Simulation summary

reduced-density amorphous InGaZnO₄ (ρ = 5.24 g cm⁻³), O atom (bonded to 2 In, 1 Ga and 1 Zn; 2.73 Å from the defect) at an O vacancy holding one H (charge -1; as H on metal; the missing O was bonded to 1 In, 2 Ga and 1 Zn; nearest metals Zn at 1.6 Å, In at 2.0 Å, Ga at 2.3 Å, In at 3.2 Å and Ga at 3.4 Å) / r2SCAN (remark: such values missed their lab check; a learned potential made the glass; it may ionize in a larger cell; metals trap two of the electrons, and in HSE06 such forms are almost never as stable as charge +1) / quadrupole coupling C_Q of ¹⁷O: 2.76 MHz / field-gradient asymmetry η: 0.69
amorphous In-Ga-Zn oxide (In:Ga:Zn = 3:1:2), O atom (bonded to 2 In and 1 Ga; 2.91 Å from the defect) at an O vacancy holding one H (charge -1; as H on metal; the missing O was bonded to 4 In; nearest metals In at 1.9 Å, In at 2.0 Å, In at 2.3 Å, In at 2.3 Å and Ga at 3.5 Å) / LAK on r²SCAN geometries (remark: such values missed their lab check; a learned potential made the glass; metals trap two of the electrons, and in HSE06 such forms are almost never as stable as charge +1) / quadrupole coupling C_Q of ¹⁷O: 4.94 MHz
a-InZnO (In:Zn = 1:2), O atom (bonded to 1 In and 3 Zn at 1.95 to 2.21 Å), no defects, quench #2 / HSE06 on r²SCAN geometries (remark: such values missed their lab check; a learned potential made the glass) / quadrupole coupling C_Q of ¹⁷O: -3.08 MHz
a-InGaZnO (In:Ga:Zn = 4:2:3), O atom (bonded to 3 In and 1 Zn; 3.83 Å from the defect) at interstitial H (charge -1; as H on metal; nearest metals Zn at 1.6 Å, In at 2.1 Å, In at 2.9 Å, In at 3.0 Å and In at 3.1 Å) / r2SCAN (remark: such values missed their lab check; a learned potential made the glass; usually not the lowest form at this charge) / quadrupole coupling C_Q of ¹⁷O: 2.64 MHz / field-gradient asymmetry η: 0.62
a-InGaZnO (In:Ga:Zn = 3:1:1), O atom (bonded to 1 In, 2 Ga and 1 Zn; 3.68 Å from the defect) at an O vacancy holding one H (charge -1; as H on metal; the missing O was bonded to 2 In and 1 Zn; nearest metals In at 1.6 Å, In at 2.1 Å, In at 2.2 Å, Zn at 2.6 Å and Zn at 3.1 Å) / LAK on r²SCAN geometries (remark: such values missed their lab check; a learned potential made the glass; it may ionize in a larger cell; metals trap two of the electrons, and in HSE06 such forms are almost never as stable as charge +1) / quadrupole coupling C_Q of ¹⁷O: -2.37 MHz